DFT results

Formula; System; Method; Remark; O 1s BE shift (initial state only) vs. mean O BE of the defect-free film [eV]; Initial-state O 1s core-level binding energy shift relative to the same atom in the defect-free structure [eV]
a-In–Ga–Zn–O with cation ratio In:Ga:Zn = 10:1:1; "O atom (of a hydroxyl; neighbours In at 2.13 Å (which has 6 O), In at 2.25 Å (6 O), In at 2.34 Å (6 O); H at 1.008 Å; 1.01 Å from the defect) at interstitial H (charge +1; as a hydroxyl; nearest metals Zn at 2.2 Å, In at 2.6 Å, In at 2.7 Å, In at 2.8 Å and In at 2.9 Å)"; r2SCAN; "not checked against measurements; a learned potential made the glass; without the cell's charged background, about 0.2 eV higher per unit of positive charge; with the core hole its sign may differ"; 0.94; 1.17